Relaxed structures from a DFT study of interstitial H in amorphous Sn-Zn oxide (Sn:Zn = 1:1)

They can include metastable forms and reference structures, such as a clean host or a free molecule. Learned potentials proposed many of the starting structures, and made any amorphous part.

A periodic cell (HO93Sn31Zn31, charge -1), relaxed in HSE06:
156
Lattice="12.5243 0 0 0 12.5243 0 0 0 12.5243" pbc="T T T"
Sn 6.023 1.848 0.148
O 7.808 3.086 0.116
Zn 4.9 5.565 0.139
Sn 11.822 5.933 0.068
Zn 1.09 10.364 0.16
O 0.958 6.969 0.264
Sn 4.183 8.744 0.28
O 6.158 8.762 0.42
Zn 8.325 11.537 0.407
O 4.068 1.454 0.528
O 9.834 0.287 0.708
O 10.865 7.539 0.9
O 1.579 2.246 0.999
Zn 2.582 0.376 1.147
Sn 3.302 3.23 1.194
O 5.272 3.849 1.304
O 3.996 6.992 1.264
O 12.252 4.846 1.643
Zn 2.042 6.287 1.623
Sn 12.357 2.902 1.76
Zn 11.607 9.139 1.787
O 10.192 2.696 1.916
Zn 8.493 3.804 1.882
Sn 9.041 7.397 1.888
O 0.715 10.04 2.022
O 6.462 1.672 2.136
O 7.77 10.769 2.107
Zn 6.37 9.461 2.226
O 4.292 9.594 2.212
O 9.318 5.523 2.268
O 2.541 4.617 2.403
O 12.251 0.943 2.461
Sn 10.209 0.86 2.758
O 7.248 7.711 2.756
O 9.915 8.971 2.765
O 10.854 11.418 2.887
O 2.359 12.007 2.868
Zn 6.773 12.495 2.889
O 3.748 2.414 3.212
Zn 4.051 7.62 3.151
Sn 0.358 11.603 3.199
Sn 5.713 3.233 3.345
O 2.13 7.358 3.251
O 8.555 0.103 3.646
O 7.552 3.992 3.583
Sn 9.137 10.583 3.679
O 0.498 3.28 3.751
Sn 3.739 10.898 3.791
O 5.663 11.268 3.873
Zn 9.033 5.102 4.244
Sn 2.632 3.85 4.256
O 4.568 4.585 4.462
Zn 12.451 5.054 4.548
O 0.11 9.914 4.533
O 10.399 1.72 4.625
O 9.122 7.027 4.701
O 12.107 7.05 4.676
O 5.175 7.59 4.666
Sn 1.232 8.259 4.685
Sn 7.19 7.708 4.79
O 2.963 9.435 4.832
O 7.774 9.607 4.827
Zn 12.3 1.893 5.014
O 5.923 2.117 5.019
O 0.258 12.434 5.091
Zn 4.201 1.374 5.275
O 1.708 5.182 5.369
O 9.935 11.313 5.434
O 3.586 12.121 5.428
O 10.666 4.935 5.539
Zn 9.153 0.623 5.66
Zn 6.507 10.868 5.661
O 2.592 2.437 5.769
Zn 5.09 5.617 5.995
Sn 10.65 7.134 6.054
Sn 11.708 10.824 6.099
O 6.91 6.376 6.224
Zn 3.991 8.381 6.232
Zn 1.924 12.152 6.257
O 7.398 12.49 6.309
Zn 6.892 2.889 6.45
O 1.785 7.863 6.559
O 10.812 9.068 6.618
O 12.437 2.945 6.703
O 5.543 9.49 6.707
Sn 10.567 3.601 7.082
O 8.509 3.974 7.129
Zn 2.006 5.936 7.124
O 0.948 10.616 7.154
O 3.937 6.604 7.307
O 5.874 4.358 7.428
O 9.289 6.739 7.52
O 9.894 1.773 7.561
Sn 1.801 2.586 7.618
O 1.178 0.694 7.767
O 11.96 7.013 7.786
Zn 0.647 8.604 7.928
Sn 7.559 5.625 8.017
O 7.865 10.334 7.958
O 11.179 11.367 8.043
Zn 9.683 9.822 8.092
O 6.632 1.8 8.171
O 3.724 2.174 8.35
Sn 7.226 12.319 8.258
O 1.74 4.401 8.382
Sn 6.168 9.378 8.569
O 10.838 4.644 8.826
Zn 10.453 0.435 8.937
O 6.306 7.152 8.918
Zn 8.421 2.36 8.954
Sn 5.35 3.203 9.047
Sn 0.61 11.625 8.951
O 4.124 8.91 9.06
Sn 10.511 6.689 9.162
O 5.707 11.393 9.15
Sn 4.262 6.786 9.301
H 12 2.341 9.42
O 8.614 0.357 9.5
O 7.169 4.053 9.617
O 9.989 8.636 9.569
O 1.119 9.646 9.581
O 4.254 4.778 9.735
O 2.566 11.938 9.651
O 8.654 6.101 9.902
O 2.313 6.565 9.885
Zn 3.443 1.195 10.093
Sn 3.068 10.135 10.233
O 11.935 0.009 10.318
O 1.933 2.438 10.425
Sn 2.256 4.487 10.399
O 6.904 9.346 10.416
Sn 11.393 3.525 10.517
O 9.439 2.852 10.581
O 5.227 2.087 10.76
O 11.57 7.196 10.873
Zn 1.163 7.648 11.009
O 0.34 4.766 11.092
Zn 6.146 11.154 11.114
Sn 8.296 4.557 11.217
O 4.799 7.297 11.237
Sn 6.866 7.656 11.418
Sn 10.246 8.813 11.541
Zn 0.786 1.311 11.615
O 9.324 10.584 11.605
O 4.406 10.488 11.667
O 10.264 4.861 11.828
O 2.371 9.06 11.857
Zn 10.925 11.718 11.863
O 6.868 5.748 12.053
O 11.731 2.375 12.238
O 3.184 4.566 12.199
O 6.765 0.019 12.283
O 11.751 9.924 12.265
O 1.487 12.17 12.312
Zn 9.678 2.028 12.437
O 8.651 7.837 12.39

A periodic cell (HO93Sn31Zn31, charge -1), relaxed in r2SCAN:
156
Lattice="12.5243 0 0 0 12.5243 0 0 0 12.5243" pbc="T T T"
Sn 6.029 1.863 0.14
Zn 4.886 5.565 0.128
Sn 11.833 5.951 0.051
Zn 1.07 10.396 0.124
O 7.811 3.094 0.16
O 0.995 6.966 0.215
Sn 4.188 8.743 0.281
O 6.176 8.814 0.426
Zn 8.302 11.517 0.397
O 4.089 1.421 0.516
O 9.805 0.291 0.616
O 1.59 2.218 0.88
O 10.902 7.519 0.968
Zn 2.614 0.336 1.105
Sn 3.309 3.207 1.162
O 5.288 3.828 1.268
O 4.002 6.972 1.259
O 12.315 4.832 1.59
Zn 2.02 6.258 1.606
Sn 12.397 2.887 1.698
Zn 11.635 9.128 1.803
O 10.24 2.688 1.875
Zn 8.52 3.773 1.913
Sn 9.074 7.366 1.948
O 0.769 10.005 1.989
O 6.486 1.655 2.139
O 7.8 10.821 2.139
O 12.314 0.843 2.236
Zn 6.381 9.482 2.248
O 4.294 9.565 2.224
O 9.334 5.479 2.318
O 2.538 4.594 2.375
Sn 10.276 0.784 2.574
O 7.245 7.722 2.761
O 9.947 8.955 2.804
O 10.863 11.366 2.822
O 2.383 12.028 2.85
Zn 6.796 12.516 2.941
Zn 4.061 7.578 3.142
O 3.759 2.388 3.174
O 2.132 7.36 3.208
Sn 0.39 11.572 3.156
Sn 5.724 3.208 3.343
O 7.603 3.91 3.637
O 8.62 0.238 3.654
O 0.486 3.208 3.711
Sn 9.156 10.561 3.696
Sn 3.74 10.881 3.776
O 5.685 11.226 3.832
H 10.732 1.578 4.231
Sn 2.638 3.811 4.232
Zn 9.021 5.091 4.302
O 4.582 4.576 4.43
O 0.084 9.883 4.499
O 9.134 7.031 4.674
O 12.109 6.977 4.723
O 5.157 7.55 4.678
Sn 1.217 8.208 4.675
Zn 12.432 4.912 4.758
Sn 7.184 7.691 4.804
O 2.938 9.433 4.84
O 7.772 9.606 4.844
Zn 12.276 1.838 4.986
O 5.941 2.1 5.036
O 0.256 12.429 5.041
O 1.755 5.207 5.318
Zn 4.237 1.36 5.38
O 9.938 11.381 5.388
O 3.619 12.095 5.44
Zn 8.961 0.582 5.59
O 10.594 4.898 5.641
Zn 6.434 10.818 5.651
O 2.619 2.418 5.762
Zn 5.093 5.599 5.969
O 6.97 6.236 6.149
Sn 10.626 7.136 6.076
Sn 11.697 10.81 6.077
Zn 3.956 8.358 6.225
Zn 1.939 12.128 6.235
O 7.229 12.464 6.258
Zn 6.912 2.877 6.467
O 0.012 3.097 6.47
O 1.806 7.839 6.561
O 10.686 9.108 6.554
O 10.051 1.651 6.702
O 5.546 9.423 6.686
Zn 2.039 5.915 7.098
O 0.941 10.584 7.13
Sn 10.676 3.517 7.236
O 3.953 6.586 7.285
O 8.56 3.83 7.431
O 5.881 4.34 7.409
O 9.223 6.781 7.55
Sn 1.744 2.582 7.613
O 1.112 0.681 7.667
O 11.927 7.118 7.795
Zn 0.709 8.6 7.949
O 7.859 10.376 7.95
O 11.166 11.42 8.01
Sn 7.534 5.63 8.056
Zn 9.681 9.904 8.093
O 6.571 1.811 8.181
Sn 7.208 12.349 8.231
O 3.693 2.166 8.308
O 1.686 4.43 8.344
Zn 10.551 0.696 8.492
Sn 6.168 9.382 8.566
O 6.276 7.175 8.848
O 11.476 2.375 8.866
O 10.814 4.813 8.897
Sn 0.6 11.635 8.926
Zn 8.29 2.489 9.016
Sn 5.286 3.223 9.038
O 4.114 8.944 9.063
O 8.755 0.546 9.202
Sn 10.469 6.789 9.186
O 5.71 11.408 9.165
Sn 4.238 6.825 9.292
O 2.607 11.961 9.515
O 9.98 8.732 9.573
O 1.119 9.646 9.597
O 7.053 4.156 9.704
O 4.199 4.804 9.696
O 2.278 6.604 9.857
O 8.572 6.236 10.007
Zn 3.415 1.196 10.068
O 1.856 2.437 10.302
Sn 3.072 10.2 10.257
Sn 2.214 4.508 10.366
O 6.928 9.351 10.412
O 12.06 12.51 10.373
Sn 11.313 3.562 10.476
O 9.337 2.938 10.593
O 5.179 2.094 10.746
O 11.556 7.267 10.898
O 0.302 4.761 11.05
Zn 1.148 7.719 10.977
Zn 6.171 11.14 11.12
O 4.827 7.296 11.232
Sn 8.259 4.627 11.288
Sn 6.908 7.666 11.443
Zn 0.773 1.237 11.524
O 9.277 10.635 11.541
Sn 10.235 8.863 11.562
O 4.429 10.518 11.686
Zn 10.884 11.756 11.71
O 10.237 4.893 11.873
O 2.379 9.075 11.856
O 11.701 2.348 12.105
O 6.815 0.052 12.214
O 3.179 4.556 12.165
O 6.868 5.79 12.198
O 1.667 12.12 12.178
O 11.714 9.983 12.31
Zn 9.643 2.048 12.375
O 8.675 7.888 12.455

A periodic cell (HO93Sn31Zn31, charge -1), relaxed in HSE06:
156
Lattice="12.5243 0 0 0 12.5243 0 0 0 12.5243" pbc="T T T"
Sn 11.822 5.936 0.042
Sn 6.026 1.864 0.145
Zn 4.878 5.576 0.142
Zn 1.065 10.4 0.121
O 7.794 3.104 0.153
O 0.972 6.949 0.231
Sn 4.171 8.751 0.284
O 6.152 8.815 0.439
Zn 8.307 11.527 0.386
O 4.091 1.45 0.542
O 9.814 0.292 0.607
O 1.592 2.239 0.923
O 10.881 7.514 0.933
Zn 2.599 0.366 1.12
Sn 3.309 3.224 1.169
O 5.275 3.849 1.297
O 3.986 6.993 1.26
O 12.293 4.818 1.573
Zn 2.011 6.271 1.628
Sn 12.395 2.887 1.716
Zn 11.621 9.128 1.776
O 10.244 2.674 1.876
Zn 8.525 3.782 1.906
Sn 9.068 7.37 1.92
O 0.746 10.013 1.987
O 6.473 1.669 2.137
O 7.804 10.822 2.135
O 12.312 0.842 2.25
O 4.28 9.575 2.215
O 9.33 5.498 2.311
Zn 6.381 9.489 2.256
O 2.538 4.596 2.386
Sn 10.282 0.77 2.56
O 7.264 7.723 2.759
O 9.935 8.949 2.782
O 10.864 11.359 2.813
O 2.372 12.003 2.848
Zn 6.801 0.002 2.943
O 3.766 2.405 3.198
O 2.126 7.355 3.239
Zn 4.05 7.606 3.153
Sn 0.383 11.568 3.156
Sn 5.731 3.229 3.339
O 8.635 0.225 3.636
O 7.597 3.937 3.619
O 0.479 3.216 3.713
Sn 9.156 10.554 3.674
Sn 3.734 10.876 3.769
O 5.672 11.229 3.82
H 10.715 1.566 4.213
Sn 2.652 3.832 4.236
Zn 9.042 5.098 4.292
O 4.59 4.581 4.441
O 0.104 9.885 4.509
O 9.143 7.032 4.693
O 5.187 7.57 4.671
Sn 1.219 8.214 4.692
Zn 12.436 4.912 4.775
O 12.118 6.986 4.753
Sn 7.204 7.684 4.794
O 2.955 9.42 4.825
O 7.77 9.598 4.818
Zn 12.271 1.84 4.981
O 5.946 2.11 5.015
O 0.244 12.421 5.033
Zn 4.219 1.364 5.27
O 1.758 5.191 5.337
O 9.948 11.352 5.36
O 3.603 12.103 5.403
Zn 8.98 0.558 5.579
Zn 6.438 10.81 5.64
O 10.603 4.894 5.654
O 2.631 2.437 5.751
Zn 5.113 5.605 5.985
Sn 10.633 7.138 6.087
Sn 11.699 10.806 6.071
O 6.976 6.267 6.17
Zn 3.979 8.364 6.229
Zn 1.933 12.133 6.223
O 7.244 12.451 6.264
Zn 6.875 2.865 6.487
O 0.011 3.08 6.485
O 1.812 7.848 6.563
O 10.708 9.107 6.563
O 10.049 1.666 6.683
O 5.542 9.449 6.715
Zn 2.053 5.918 7.109
O 0.938 10.602 7.123
Sn 10.678 3.514 7.242
O 3.959 6.591 7.299
O 5.897 4.348 7.431
O 8.571 3.838 7.452
O 9.24 6.773 7.545
Sn 1.765 2.593 7.583
O 1.153 0.695 7.679
O 11.922 7.123 7.799
Zn 0.701 8.607 7.942
O 7.861 10.371 7.973
O 11.18 11.427 7.991
Sn 7.551 5.628 8.062
Zn 9.687 9.888 8.1
O 6.557 1.802 8.19
Sn 7.208 12.344 8.224
O 3.689 2.198 8.329
O 1.703 4.412 8.351
Zn 10.544 0.694 8.467
Sn 6.172 9.383 8.578
O 11.443 2.374 8.873
O 10.853 4.81 8.886
O 6.281 7.172 8.862
Sn 0.615 11.643 8.914
Zn 8.285 2.49 9.019
Sn 5.291 3.226 9.057
O 4.123 8.933 9.077
O 8.747 0.546 9.178
Sn 10.475 6.77 9.18
O 5.725 11.408 9.161
Sn 4.252 6.815 9.3
O 2.604 11.946 9.541
O 9.973 8.703 9.58
O 1.128 9.664 9.576
O 7.047 4.135 9.714
O 4.202 4.803 9.705
O 2.296 6.586 9.863
O 8.594 6.177 9.96
Zn 3.405 1.202 10.061
Sn 3.062 10.175 10.244
O 1.869 2.443 10.346
Sn 2.218 4.493 10.371
O 6.906 9.345 10.423
O 12.071 12.486 10.358
Sn 11.309 3.565 10.471
O 9.338 2.944 10.6
O 5.186 2.098 10.762
O 11.548 7.247 10.891
O 0.301 4.755 11.042
Zn 1.164 7.676 10.996
Zn 6.133 11.159 11.117
O 4.817 7.305 11.239
Sn 8.255 4.622 11.275
Zn 0.759 1.236 11.523
Sn 6.876 7.684 11.466
Sn 10.233 8.837 11.556
O 9.286 10.606 11.557
O 4.404 10.502 11.676
Zn 10.889 11.726 11.694
O 2.371 9.07 11.85
O 10.229 4.894 11.864
O 11.705 2.362 12.099
O 6.798 0.053 12.227
O 3.18 4.552 12.167
O 6.868 5.8 12.162
O 1.639 12.138 12.214
O 11.715 9.951 12.287
Zn 9.659 2.061 12.381
O 8.659 7.882 12.439

A periodic cell (HO93Sn31Zn31, charge +1), relaxed in r2SCAN:
156
Lattice="12.5243 0 0 0 12.5243 0 0 0 12.5243" pbc="T T T"
Sn 5.953 1.84 0.137
O 7.811 3.05 0.146
Zn 4.822 5.538 0.078
Sn 11.798 5.946 0.059
O 0.949 6.973 0.212
Zn 1.078 10.286 0.154
Sn 4.202 8.755 0.303
Zn 8.273 11.478 0.291
O 9.809 0.288 0.433
O 6.2 8.819 0.43
O 3.962 1.389 0.456
O 1.474 2.214 0.955
O 10.842 7.415 1.132
Zn 2.56 0.302 1.159
Sn 3.233 3.183 1.169
O 5.23 3.761 1.199
O 4.004 6.957 1.236
O 12.27 4.828 1.58
Zn 2.026 6.265 1.582
Zn 11.665 9.048 1.761
O 10.252 2.633 1.908
Sn 12.374 2.928 1.888
Zn 8.541 3.774 1.916
O 0.779 9.95 2.025
O 6.408 1.6 2.114
O 7.893 10.815 2.111
Zn 6.494 9.435 2.232
O 4.36 9.548 2.239
Sn 10.227 0.679 2.347
O 2.467 4.575 2.381
Sn 9.318 7.219 2.498
O 12.215 0.949 2.594
O 9.507 5.295 2.596
O 10.883 11.323 2.657
O 7.363 7.707 2.807
O 2.381 11.992 2.897
Zn 6.842 12.492 2.916
O 10.137 8.941 3.023
Zn 4.08 7.55 3.129
O 3.715 2.379 3.157
O 2.155 7.357 3.181
Sn 0.391 11.53 3.189
Sn 5.694 3.169 3.314
O 8.706 0.304 3.569
O 7.54 3.892 3.594
Sn 9.224 10.559 3.695
O 0.436 3.257 3.827
Sn 3.793 10.859 3.781
O 5.743 11.226 3.848
Sn 2.65 3.833 4.256
O 4.589 4.558 4.409
Zn 8.968 4.912 4.485
O 0.133 9.902 4.535
Sn 1.259 8.217 4.649
Zn 12.452 5.002 4.717
O 9.128 6.998 4.656
O 12.118 7.019 4.651
O 5.159 7.49 4.673
O 2.99 9.408 4.835
O 7.839 9.617 4.848
Sn 7.153 7.728 4.858
O 5.929 2.046 4.991
Zn 12.272 1.825 5.088
O 0.254 12.425 5.079
Zn 4.224 1.32 5.309
O 1.774 5.246 5.314
O 10.022 11.467 5.313
Zn 9.028 0.66 5.54
O 3.648 12.057 5.452
O 10.638 4.964 5.64
Zn 6.525 10.842 5.649
O 10.332 2.009 5.685
O 2.686 2.439 5.775
Zn 5.11 5.573 5.952
Sn 10.671 7.144 6.043
O 7.013 6.185 6.116
Sn 11.717 10.812 6.097
Zn 3.983 8.337 6.223
Zn 1.955 12.118 6.219
O 7.366 12.504 6.24
Zn 6.853 2.814 6.448
O 1.839 7.833 6.539
O 10.641 9.121 6.456
O 0.112 3.111 6.564
O 5.681 9.326 6.616
Sn 10.691 3.467 7.076
Zn 2.05 5.918 7.1
O 0.971 10.571 7.143
O 3.986 6.565 7.286
O 8.596 3.714 7.361
O 5.903 4.326 7.412
O 9.271 6.723 7.477
Sn 1.799 2.584 7.609
O 1.193 0.658 7.699
O 11.961 7.143 7.754
Zn 0.762 8.592 7.934
Sn 7.573 5.59 8.017
Zn 9.655 9.827 8.013
O 7.866 10.423 7.952
O 11.171 11.354 8.026
O 6.516 1.788 8.152
Sn 7.168 12.373 8.213
O 3.653 2.151 8.405
O 1.737 4.441 8.361
Sn 6.192 9.373 8.537
O 11.152 2.153 8.66
O 11.02 4.721 8.757
O 6.326 7.15 8.89
Sn 0.645 11.615 8.92
Zn 10.518 0.359 9.034
Zn 8.335 2.532 9.02
Sn 5.262 3.203 9.046
O 4.122 8.938 8.973
Sn 10.519 6.681 9.118
O 5.662 11.396 9.095
O 8.674 0.62 9.235
Sn 4.257 6.81 9.286
O 9.974 8.634 9.456
O 1.147 9.613 9.595
O 7.045 3.997 9.688
O 4.212 4.804 9.753
O 8.658 5.985 9.826
O 2.533 11.967 9.753
O 2.273 6.621 9.866
Zn 3.339 1.23 10.16
Sn 11.501 3.363 10.22
Sn 3.102 10.133 10.231
O 1.653 2.479 10.288
O 12.01 12.466 10.34
Sn 2.17 4.558 10.369
O 6.896 9.394 10.398
O 9.475 3.157 10.596
O 5.115 2.083 10.764
O 11.482 7.202 10.905
O 0.173 4.771 11.031
Zn 1.123 7.73 10.978
Zn 6.113 11.174 11.064
O 4.782 7.382 11.208
Sn 8.137 4.582 11.262
Sn 6.866 7.699 11.43
Sn 10.161 8.857 11.424
O 9.311 10.662 11.437
Zn 0.732 1.264 11.643
O 4.405 10.525 11.691
Zn 11.007 11.65 11.808
O 2.384 9.064 11.866
O 11.629 2.355 11.98
O 6.741 5.778 12.062
O 6.777 0.04 12.197
O 3.074 4.552 12.181
O 8.722 7.734 12.215
Zn 9.644 2.091 12.272
O 9.766 5.353 12.289
H 9.393 6.296 12.339
O 11.698 9.832 12.289
O 1.272 12.146 12.478

A periodic cell (HO93Sn31Zn31, charge +1), relaxed in HSE06:
156
Lattice="12.5243 0 0 0 12.5243 0 0 0 12.5243" pbc="T T T"
Sn 5.951 1.848 0.149
O 7.799 3.059 0.147
Zn 4.819 5.549 0.101
Sn 11.777 5.936 0.055
Zn 1.055 10.308 0.137
O 0.918 6.956 0.233
Sn 4.198 8.757 0.299
Zn 8.267 11.487 0.287
O 9.811 0.281 0.421
O 6.188 8.799 0.427
O 3.977 1.415 0.498
O 1.474 2.219 0.979
O 10.82 7.398 1.136
Zn 2.564 0.304 1.155
Sn 3.23 3.191 1.178
O 5.218 3.777 1.229
O 3.984 6.979 1.239
O 12.248 4.79 1.542
Zn 2.019 6.272 1.601
Zn 11.637 9.059 1.731
O 10.271 2.605 1.892
Sn 12.386 2.917 1.922
Zn 8.555 3.771 1.925
O 0.743 9.974 2.003
O 6.407 1.618 2.117
O 7.897 10.811 2.117
Zn 6.521 9.409 2.213
O 4.369 9.558 2.23
Sn 10.239 0.656 2.323
O 2.447 4.564 2.393
Sn 9.358 7.193 2.536
O 12.217 0.924 2.572
O 9.537 5.279 2.627
O 10.88 11.314 2.666
O 7.409 7.683 2.798
O 2.373 11.962 2.882
Zn 6.846 12.507 2.925
O 10.136 8.935 3.028
Zn 4.061 7.599 3.14
O 3.72 2.4 3.176
O 2.142 7.353 3.207
Sn 0.386 11.523 3.192
Sn 5.697 3.184 3.313
O 8.728 0.304 3.549
O 7.533 3.91 3.587
Sn 9.22 10.546 3.685
O 0.42 3.248 3.841
Sn 3.791 10.858 3.773
O 5.723 11.257 3.852
Sn 2.671 3.85 4.263
O 4.597 4.566 4.419
Zn 8.984 4.893 4.499
O 0.157 9.903 4.538
O 9.145 6.992 4.672
O 12.127 7.019 4.688
O 5.189 7.514 4.664
Sn 1.259 8.217 4.668
Zn 12.46 4.99 4.756
Sn 7.173 7.708 4.833
O 3.007 9.391 4.807
O 7.818 9.602 4.82
O 5.921 2.063 4.984
Zn 12.258 1.827 5.115
O 0.231 12.417 5.068
Zn 4.205 1.323 5.25
O 1.783 5.23 5.332
O 10.015 11.434 5.299
O 3.617 12.066 5.415
Zn 9.044 0.64 5.523
Zn 6.517 10.839 5.642
O 10.325 2.012 5.718
O 10.645 4.963 5.666
O 2.683 2.454 5.766
Zn 5.125 5.587 5.966
O 7.019 6.213 6.13
Sn 10.679 7.14 6.063
Sn 11.715 10.804 6.084
Zn 3.997 8.351 6.23
Zn 1.941 12.124 6.213
O 7.374 12.499 6.245
Zn 6.815 2.81 6.47
O 1.841 7.841 6.543
O 10.659 9.114 6.455
O 0.109 3.11 6.587
O 5.647 9.376 6.653
Sn 10.689 3.474 7.092
Zn 2.068 5.919 7.113
O 0.962 10.581 7.132
O 3.991 6.577 7.302
O 8.603 3.732 7.375
O 5.921 4.343 7.44
O 9.276 6.724 7.48
Sn 1.816 2.593 7.594
O 1.21 0.674 7.704
O 11.95 7.143 7.765
Zn 0.753 8.594 7.935
Sn 7.58 5.595 8.018
Zn 9.652 9.826 8
O 7.859 10.421 7.965
O 11.179 11.362 7.992
O 6.513 1.786 8.165
Sn 7.181 12.376 8.207
O 3.668 2.179 8.392
O 1.748 4.426 8.372
Sn 6.177 9.395 8.551
O 11.145 2.18 8.67
O 11.02 4.731 8.759
O 6.325 7.151 8.902
Sn 0.661 11.615 8.902
Zn 10.541 0.373 8.993
Zn 8.334 2.538 9.025
O 4.123 8.935 9.004
Sn 5.27 3.205 9.068
Sn 10.511 6.678 9.12
O 5.683 11.418 9.096
O 8.689 0.623 9.199
Sn 4.268 6.805 9.297
O 9.995 8.633 9.443
O 1.15 9.631 9.583
O 7.042 3.98 9.71
O 2.555 11.944 9.705
O 4.213 4.802 9.754
O 8.658 5.96 9.806
O 2.288 6.597 9.875
Zn 3.345 1.221 10.123
Sn 11.477 3.384 10.221
Sn 3.084 10.122 10.235
O 1.709 2.477 10.315
O 12.015 12.434 10.308
Sn 2.181 4.535 10.375
O 6.867 9.395 10.402
O 9.469 3.176 10.61
O 5.119 2.084 10.779
O 11.452 7.179 10.909
O 0.175 4.76 11.026
Zn 1.157 7.685 11.01
Zn 6.079 11.197 11.063
O 4.775 7.384 11.212
Sn 8.125 4.587 11.264
Sn 6.85 7.703 11.419
Sn 10.147 8.85 11.401
O 9.294 10.644 11.438
Zn 0.742 1.275 11.638
O 4.387 10.51 11.687
Zn 10.98 11.637 11.758
O 11.629 2.331 11.925
O 2.377 9.062 11.868
O 6.732 5.787 12.038
O 6.758 0.045 12.215
O 3.077 4.545 12.187
O 8.712 7.729 12.153
Zn 9.656 2.101 12.279
O 9.739 5.361 12.297
H 9.377 6.305 12.329
O 11.675 9.819 12.267
O 1.346 12.149 12.409
